First-principles data

Within r2SCAN, Cl4K2Pd in No. 139 (remark: doubtful) is found to have a N(E) within ~0.2 eV of E_F of 0.188 states/eV per atom.

Within LDA, HfTaSnS6 in P3m1 (at 1 GPa) is found to have a N(E) within ~0.2 eV of E_F of 0.253 states/eV per atom.

Bi2SnZn in No. 160 was studied in LDA+SOC, where its N(E) within ~0.2 eV of E_F equals 0.170 states/eV per atom and its Fermi-surface average of v_F equals 5.557 10⁵ m/s.

Within LDA, GeSi3TiZr in No. 5 is found to have a N(E) within ~0.2 eV of E_F of 0.347 states/eV per atom.